First-principles data

compound	system	theory	remark	result
O-precovered Ru(0001) (0.25 ML, hcp sites, 2×2)	Cl atom (in Cl3Hf; bonded to Hf) of the adsorbed product of the step HfCl4 → HfCl3* + Cl*, coverage 0.99 per nm²	r²SCAN ΔSCF on r²SCAN+rVV10 geometries	its lab check passed, but had no case like this; the product may have lower forms	core-level Cl 2p3/2 binding energy (from the Fermi level, calibrated to one measured line) 198.08 eV
isolated neutral Ca–Ti atom pair	lowest electronic state found	scalar-relativistic r²SCAN	-	energy of the next electron configuration found above the lowest (0.3 Å apart) 0.97 eV; energy of the next electron configuration found above the lowest (0.35 Å apart) 0.13 eV; energy of the next electron configuration found above the lowest (0.7 Å apart) 0.39 eV; energy of the next electron configuration found above the lowest (0.8 Å apart) 0.03 eV; energy of the next electron configuration found above the lowest (0.9 Å apart) 0.09 eV; energy of the next electron configuration found above the lowest (1 Å apart) 0.78 eV
gas-phase dissociation Si(OH)2(OEt)⁺ → Si(OH)2⁺ + OEt	-	ωB97M-V//ωB97X-D3(BJ)	not checked against measurements; a structure keeps a stray imaginary mode	dissociation energy at 0 K 5.48 eV
gas-phase reaction ZnH(SiH3) → ZnH + SiH3	-	ωB97M-V//PBE0-D3(BJ)	-	bond dissociation enthalpy at 298 K 292.9 kJ/mol; Gibbs energy of reaction at 298 K and 1 bar 249 kJ/mol; Gibbs energy of reaction at 500 K and 1 bar 220 kJ/mol; Gibbs energy of reaction at 700 K and 1 bar 192 kJ/mol
model 4 of the SiO₂/Si(001) interface	O atom (bonded to 2 Si at 1.63 to 1.66 Å with an angle of 133°; 1.2 Å into the Si from the interface) in a stack	PBEsol ΔSCF on HSE06 geometries	atoms' shifts narrowly missed their lab check; one small model of the interface; includes this model's interface dipole	core-level O 1s binding-energy shift (relative to the mean line inside the amorphous SiO2) -1.30 eV; initial-state part of the O 1s shift (relative to the mean line inside the amorphous SiO2) 0.14 eV; final-state (screening) part of the O 1s shift (relative to the mean line inside the amorphous SiO2) -1.44 eV
the gas-phase reaction AsH2Cl → AsH + HCl	-	CCSD(T)//PBE0-D3(BJ)	not checked against measurements; the products need a change of spin	activation enthalpy at 298 K (one step) 231.2 kJ/mol
TiF4 adsorbed on Al-terminated γ-TiAl(110)	-	rev-vdW-DF2	this method missed its lab check on binding energies	harmonic free energy of adsorption at 10 Pa (200 °C) -1.14 eV; harmonic free energy of adsorption at 10 Pa (300 °C) -0.87 eV; harmonic free energy of adsorption at 10 Pa (400 °C) -0.59 eV
a-In-Ga-O (cation ratio In:Ga = 1:1)	O atom (bonded to 2 In and 1 Ga at 1.85 to 2.13 Å), defect-free, quenched sample 2	HSE06 on r²SCAN geometries	such values missed their lab check; a learned potential made the glass	quadrupole coupling C_Q of ¹⁷O 5.65 MHz
Cu substituting for one Sc atom at a depth of 0.2 Å in Al/Sc-terminated Al₃Sc(111)	-	rev-vdW-DF2	this method missed its lab check on pure metals	substitution energy (Cu taken from solid Cu, Sc returned to solid Sc) 2.01 eV; segregation energy (from the like site 4.9 Å deep, negative if this site is favored) -0.55 eV
c-indium oxide	Zn-H pair (Zn_In–Hᵢ), charge 0, C1 symmetry, local vibrational mode: the 3rd highest of 3, a bend or wag of H across its bond to O	HSE06 at r²SCAN's lattice	-	harmonic wavenumber 1022 cm-1
prereaction complex for gas-phase formation of RuH(CH₂CHCHCH₂)Cl(CO)₂ from Ru(CH₂CHCHCH₂)(CO)₂ and HCl by oxidative addition (OA)	singlet	PBE0-D3(BJ)//ωB97X-D3(BJ)	not checked against measurements	enthalpy at 298 K relative to the separated reactants -40.1 kJ/mol
WCl₅/α-cristobalite SiO₂(101), single-silanol density 4.9 nm⁻²	coverage 0.61 per nm², intact	RPBE-D3//r²SCAN+rVV10	the same calculation in r2SCAN+rVV10 missed its lab check	adsorption energy (negative if bound) -0.82 eV
amorphous In-Ga-Zn oxide (In:Ga:Zn = 4:1:1)	O atom (of those within 4 Å) whose 1s level changes most at an O vacancy holding one H (charge +1)	r²SCAN	such values missed their lab check; a learned potential made the glass; some sites include a lasting rearrangement of the glass	size of the quadrupole coupling C_Q of ¹⁷O (mean over 12 sites) 3.35 MHz; size of the quadrupole coupling C_Q of ¹⁷O (lowest of 12 sites) 1.74 MHz; size of the quadrupole coupling C_Q of ¹⁷O (highest of 12 sites) 5.41 MHz; scatter (1σ) of the size of the quadrupole coupling C_Q of ¹⁷O (over 12 sites) 1.20 MHz
the aqueous equilibrium C2H4N3⁺ ⇌ C2H3N3 + H⁺	ligand, in any protonation state: 1,2,4-triazole	ωB97M-V/SMD//B3LYP-D4 with 12 explicit outer waters	the method's mean absolute error on like measurements is 1.1 log units	pKa at 25 °C 2.8; standard Gibbs energy of reaction at 25 °C 15.8 kJ/mol
polar orthorhombic (Pca21) ZrO2	(101) film at -3% biaxial strain, single domain, axis 1 the long one and 3 along the polarization as counted from fluorite	GGA-PBEsol	not checked against measurements	elastic constant C44 89 GPa; elastic constant C55 94 GPa; elastic constant C66 137 GPa
vapor-phase conversion of RhH(CO)₃ into RhH(SiH₂Cl)Cl(CO)₃ via SiH₂Cl₂ oxidative addition	-	ωB97X-D3(BJ)	-	Hirshfeld charge on the Rh in the first reactant 0.07 e; Si-Cl distance (reacting bond in the second reactant) 2.04 Å; Si-Cl Mayer bond order (reacting bond in the second reactant) 1.18; Hirshfeld charge on the Si in the second reactant 0.35 e